formula; case; method; remark; result
Si(100)-(2×1), with one H on each dimer atom; "etch step (*Si)SiF3 + HF(g) + HF(g) → *SiH + HF(g) + SiF4(g) (HF breaking the last Si-Si back bond, with a second HF as the proton's relay; once the site has reacted with 2 HF), 1.18 nm² cell"; ωB97M-V//r2SCAN+rVV10; r2SCAN+rVV10 missed its lab check on barriers; "activation barrier (from the adsorbed state) 1.78 eV; transition-state energy (relative to the separated reactants) 1.12 eV; reverse barrier (from an intermediate) 3.08 eV"
amorphous SiO2 with 4.1×10¹⁴ OH/cm²; "reaction HexSH → C6H13S* + H* (by S-H scission, opening one of the surface's Si-O bonds; HexSH = hexanethiol), 1.45 nm² cell"; HSE06-D3(BJ)//r2SCAN+rVV10; "r2SCAN+rVV10 missed its lab check on barriers; a lower path may exist; one patch of a glass that a learned potential made; the saddle covers only part of the step; the slab has a lower form"; "activation barrier (from the adsorbed state) 1.73 eV; transition-state energy (relative to the separated reactants) 0.57 eV"